Within PBEsol on HSE06 geometries, a N interstitial defect (N_i) in sapphire (aluminum oxide) (charge +1, spin 1, about C1 symmetry, nucleus: Al with 5 O at 1.78 to 2.00 Å and 1 N at 1.90 Å, 1.9 Å from the atom with the most spin) (remark: a lower, rearranged state exists; the ground state is unsure; the isotropic part lacks core polarization) is found to have an isotropic ²⁷Al HFCC of 26.2 MHz and a ²⁷Al anisotropic hyperfine constant b (A∥ = a + 2b) of 4.76 MHz.